Relaxed structures from a DFT study of a vacancy of N next to interstitial H in AlN (P63mc)

They can include metastable forms, forms that only their symmetry keeps from distorting, and reference structures, such as a clean host or a free molecule. Many lattices were held, and may come from another functional. Learned potentials proposed many of the starting structures, and made any amorphous part.

A supercell with the defect (36 Al, 1 H and 35 N atoms, charge -2), relaxed in r2SCAN:
72
Lattice="-7.7678 -2.6908 -4.9789 7.7678 2.6908 -4.9789 4.6607 -8.0725 4.9789" pbc="T T T"
N -1.526 -0.948 -7.999
N 1.57 -0.884 -8.039
Al 0.019 -1.798 -7.46
N 1.575 -4.562 -5.574
N -1.564 -4.468 -5.562
N -3.132 -1.801 -5.583
N 0.043 -1.824 -5.569
N 4.661 0.802 -5.601
N 4.663 -4.515 -5.548
N 3.107 -1.839 -5.549
Al -1.545 -0.903 -5.064
Al 1.688 -6.446 -4.988
Al -3.119 -3.577 -4.973
Al 0.026 -3.624 -4.978
Al 3.105 -3.645 -4.964
Al 1.575 -0.901 -4.958
Al 4.66 -0.925 -4.975
Al 6.132 1.994 -5.009
Al 4.584 -6.317 -4.82
N -1.547 -0.958 -3.198
N -4.671 -6.282 -3.058
N -1.581 -6.287 -3.06
N 7.798 -6.276 -3.083
N -3.111 -3.606 -3.083
N -0.006 -3.585 -3.078
N 3.112 -3.586 -3.061
N 6.213 -3.561 -3.079
N 1.55 -0.9 -3.061
N 4.652 -0.909 -3.071
N 7.774 -0.895 -3.077
N 1.515 -6.229 -3.009
N 4.781 -6.213 -2.916
Al 3.14 -7.154 -2.621
Al -3.13 -7.216 -2.469
Al -0.005 -7.17 -2.487
Al -4.658 -4.493 -2.47
Al -1.557 -4.493 -2.485
Al 1.546 -4.468 -2.477
Al 7.781 -4.472 -2.485
Al -3.079 -1.792 -2.488
Al -0.026 -1.78 -2.5
Al 3.098 -1.792 -2.474
Al 6.219 -1.781 -2.485
Al 9.318 -1.828 -2.496
Al 4.661 0.899 -2.498
Al 6.275 -7.161 -2.418
Al 4.685 -4.447 -2.431
N -1.588 -9.847 -0.573
N -0.017 -7.184 -0.593
N 3.113 -7.173 -0.646
N -1.548 -4.501 -0.587
N 1.534 -4.435 -0.586
N 7.692 -4.439 -0.617
N 3.083 -1.777 -0.574
N -0.05 -1.736 -0.595
N 6.261 -7.177 -0.53
N 4.634 -4.453 -0.542
Al 1.554 -6.269 -0.076
Al -0.017 -8.969 0.001
Al -1.558 -6.295 0.009
Al 4.658 -6.288 -0.018
Al 7.866 -6.225 0.014
Al 3.085 -3.569 0.026
Al 6.2 -3.574 0.02
Al -0.029 -3.545 0.002
Al 1.512 -0.865 0.013
H 9.479 -5.294 0.507
N 1.513 -6.253 1.794
N 4.608 -6.307 1.9
N 7.749 -6.282 1.925
Al 2.992 -7.255 2.49
Al 6.175 -7.167 2.502

A supercell with the defect (36 Al, 1 H and 35 N atoms, charge -2), relaxed in HSE06:
72
Lattice="-7.7678 -2.6908 -4.9789 7.7678 2.6908 -4.9789 4.6607 -8.0725 4.9789" pbc="T T T"
N -1.524 -0.946 -8
N 1.57 -0.884 -8.04
Al 0.02 -1.798 -7.461
N 1.575 -4.564 -5.575
N -1.564 -4.468 -5.562
N -3.131 -1.801 -5.585
N 0.043 -1.825 -5.57
N 4.66 0.803 -5.6
N 4.665 -4.513 -5.549
N 3.106 -1.839 -5.549
Al -1.545 -0.905 -5.065
Al 1.686 -6.445 -4.987
Al -3.119 -3.576 -4.973
Al 0.026 -3.625 -4.979
Al 3.106 -3.646 -4.965
Al 1.574 -0.902 -4.958
Al 4.659 -0.925 -4.976
Al 6.131 1.991 -5.009
Al 4.585 -6.315 -4.82
N -1.547 -0.959 -3.2
N -4.671 -6.282 -3.058
N -1.58 -6.287 -3.061
N 7.797 -6.277 -3.084
N -3.111 -3.606 -3.083
N -0.005 -3.585 -3.078
N 3.113 -3.585 -3.061
N 6.214 -3.561 -3.079
N 1.55 -0.9 -3.06
N 4.653 -0.909 -3.071
N 7.775 -0.895 -3.077
N 1.518 -6.228 -3.009
N 4.778 -6.214 -2.914
Al 3.139 -7.154 -2.61
Al -3.129 -7.216 -2.469
Al -0.004 -7.171 -2.489
Al -4.658 -4.493 -2.471
Al -1.557 -4.493 -2.486
Al 1.547 -4.467 -2.477
Al 7.782 -4.473 -2.485
Al -3.079 -1.791 -2.489
Al -0.026 -1.78 -2.5
Al 3.098 -1.791 -2.475
Al 6.219 -1.781 -2.485
Al 9.318 -1.829 -2.497
Al 4.661 0.901 -2.501
Al 6.274 -7.161 -2.419
Al 4.685 -4.447 -2.431
N -1.587 -9.845 -0.573
N -0.016 -7.184 -0.595
N 3.113 -7.173 -0.642
N -1.548 -4.499 -0.587
N 1.534 -4.434 -0.587
N 7.693 -4.44 -0.616
N 3.082 -1.776 -0.573
N -0.052 -1.734 -0.595
N 6.259 -7.179 -0.531
N 4.633 -4.453 -0.541
Al 1.553 -6.268 -0.076
Al -0.016 -8.968 -0.001
Al -1.556 -6.295 0.008
Al 4.657 -6.287 -0.017
Al 7.862 -6.227 0.012
Al 3.085 -3.569 0.026
Al 6.2 -3.574 0.019
Al -0.028 -3.545 0.002
Al 1.511 -0.863 0.012
H 9.481 -5.293 0.525
N 1.512 -6.253 1.793
N 4.608 -6.308 1.9
N 7.748 -6.283 1.924
Al 2.991 -7.256 2.489
Al 6.174 -7.167 2.503

A supercell with the defect (36 Al, 1 H and 35 N atoms, charge -2), relaxed in PBEsol:
72
Lattice="-7.7678 -2.6908 -4.9789 7.7678 2.6908 -4.9789 4.6607 -8.0725 4.9789" pbc="T T T"
N -1.523 -0.947 -8.002
N 1.571 -0.883 -8.039
Al 0.023 -1.799 -7.461
N 1.574 -4.566 -5.574
N -1.564 -4.467 -5.561
N -3.133 -1.799 -5.585
N 0.045 -1.825 -5.569
N 4.665 0.803 -5.598
N 4.664 -4.518 -5.55
N 3.107 -1.841 -5.548
Al -1.545 -0.904 -5.068
Al 1.686 -6.44 -4.989
Al -3.12 -3.574 -4.973
Al 0.026 -3.625 -4.978
Al 3.106 -3.649 -4.965
Al 1.576 -0.901 -4.958
Al 4.66 -0.929 -4.975
Al 6.135 1.988 -5.01
Al 4.574 -6.322 -4.829
N -1.546 -0.954 -3.199
N -4.671 -6.281 -3.056
N -1.582 -6.287 -3.06
N 7.797 -6.276 -3.084
N -3.11 -3.603 -3.081
N -0.006 -3.583 -3.078
N 3.114 -3.585 -3.06
N 6.215 -3.562 -3.079
N 1.551 -0.9 -3.059
N 4.653 -0.91 -3.07
N 7.776 -0.896 -3.077
N 1.518 -6.227 -3.012
N 4.774 -6.217 -2.919
Al 3.137 -7.155 -2.61
Al -3.13 -7.217 -2.47
Al -0.005 -7.171 -2.491
Al -4.657 -4.492 -2.47
Al -1.556 -4.492 -2.485
Al 1.547 -4.464 -2.477
Al 7.784 -4.473 -2.486
Al -3.078 -1.788 -2.488
Al -0.026 -1.779 -2.5
Al 3.098 -1.791 -2.474
Al 6.22 -1.782 -2.484
Al 9.319 -1.829 -2.497
Al 4.66 0.9 -2.503
Al 6.274 -7.161 -2.42
Al 4.685 -4.448 -2.433
N -1.592 -9.844 -0.576
N -0.015 -7.184 -0.595
N 3.113 -7.173 -0.648
N -1.547 -4.502 -0.587
N 1.534 -4.433 -0.585
N 7.697 -4.435 -0.615
N 3.081 -1.774 -0.572
N -0.054 -1.736 -0.594
N 6.263 -7.176 -0.529
N 4.633 -4.454 -0.541
Al 1.555 -6.268 -0.078
Al -0.019 -8.969 -0.002
Al -1.557 -6.298 0.007
Al 4.658 -6.288 -0.019
Al 7.865 -6.225 0.011
Al 3.085 -3.567 0.028
Al 6.198 -3.572 0.02
Al -0.029 -3.546 0.002
Al 1.51 -0.863 0.012
H 9.474 -5.297 0.543
N 1.517 -6.255 1.795
N 4.604 -6.309 1.899
N 7.746 -6.283 1.923
Al 2.994 -7.255 2.5
Al 6.172 -7.167 2.501

A supercell with the defect (36 Al, 1 H and 35 N atoms, charge -2), relaxed in RPBE:
72
Lattice="-7.7678 -2.6908 -4.9789 7.7678 2.6908 -4.9789 4.6607 -8.0725 4.9789" pbc="T T T"
N -1.522 -0.947 -8.003
N 1.571 -0.883 -8.039
Al 0.023 -1.799 -7.461
N 1.575 -4.567 -5.574
N -1.564 -4.467 -5.56
N -3.133 -1.799 -5.585
N 0.044 -1.825 -5.568
N 4.666 0.803 -5.597
N 4.662 -4.521 -5.549
N 3.107 -1.841 -5.547
Al -1.545 -0.902 -5.068
Al 1.697 -6.445 -4.994
Al -3.12 -3.574 -4.973
Al 0.027 -3.626 -4.978
Al 3.106 -3.649 -4.965
Al 1.576 -0.901 -4.958
Al 4.661 -0.928 -4.974
Al 6.136 2 -5.015
Al 4.565 -6.327 -4.831
N -1.546 -0.952 -3.198
N -4.671 -6.28 -3.056
N -1.582 -6.288 -3.059
N 7.797 -6.277 -3.084
N -3.11 -3.602 -3.081
N -0.006 -3.583 -3.077
N 3.114 -3.585 -3.06
N 6.215 -3.563 -3.079
N 1.551 -0.9 -3.059
N 4.653 -0.91 -3.07
N 7.776 -0.896 -3.076
N 1.518 -6.226 -3.013
N 4.774 -6.218 -2.921
Al 3.137 -7.156 -2.615
Al -3.131 -7.218 -2.47
Al -0.004 -7.17 -2.492
Al -4.656 -4.491 -2.47
Al -1.556 -4.492 -2.485
Al 1.547 -4.464 -2.477
Al 7.785 -4.474 -2.485
Al -3.078 -1.787 -2.487
Al -0.026 -1.778 -2.5
Al 3.098 -1.791 -2.474
Al 6.22 -1.782 -2.485
Al 9.32 -1.829 -2.497
Al 4.661 0.901 -2.504
Al 6.274 -7.162 -2.42
Al 4.685 -4.449 -2.433
N -1.595 -9.844 -0.575
N -0.015 -7.184 -0.595
N 3.113 -7.173 -0.649
N -1.548 -4.503 -0.586
N 1.533 -4.433 -0.584
N 7.698 -4.435 -0.614
N 3.081 -1.774 -0.572
N -0.055 -1.734 -0.594
N 6.262 -7.175 -0.528
N 4.633 -4.455 -0.54
Al 1.555 -6.269 -0.078
Al -0.021 -8.969 -0.002
Al -1.558 -6.299 0.007
Al 4.656 -6.289 -0.017
Al 7.866 -6.225 0.01
Al 3.085 -3.567 0.028
Al 6.199 -3.572 0.02
Al -0.03 -3.544 0.002
Al 1.509 -0.863 0.012
H 9.478 -5.294 0.533
N 1.518 -6.255 1.796
N 4.601 -6.311 1.903
N 7.745 -6.283 1.923
Al 2.992 -7.255 2.51
Al 6.172 -7.167 2.501
